Calculated properties

HfNbMo₂Co₄Si₄ (space group Pm) by WC (remark: doubtful: it includes the strain energy of another functional's geometry) → enthalpy of mixing ΔH_mix from the Pmn21 end members NbMoCo₂Si₂ and HfMoCo₂Si₂ -0.867 meV atom⁻¹